Computed values

According to r²SCAN, tetragonal CrNi2Pd [P4/mmm] (remark: metallic, and in good metals electrons carry most of the heat) has a bulk over shear modulus of 2.00, a longitudinal sound speed of 5.62 km/s, a transverse sound speed of 3.08 km/s, a mean sound speed of 3.43 km/s, a Debye temperature of 441 K and a minimum lattice thermal conductivity of 1.2 W/(m K).